HfV4N5 in I4/mmm, at 3 GPa by GGA-PBE → atomic volume 9.4 Å3/atom
Hf3Si3N8 in R-3m by HSE06 → calculated minimum direct band gap 3.003 eV
CrNbO4 in Cmmm, same cell size and shape as TiNbO4 by LDA → density of states N(E) averaged over approximately EF ± 0.2 eV 0.268 states/eV per atom, near-EF spin polarization 77.14 %, largest local spin magnetic moment μ_spin 2.676 Bohr magnetons
Ga5AlP6 in Cm, under +0.75% shear between [001] and [010] by GGA-PBE → direction-averaged hole mass mh (harmonic mean) 0.220 m_0, elastic strain energy 0.201 meV per atom, τ_shear 0.404 GPa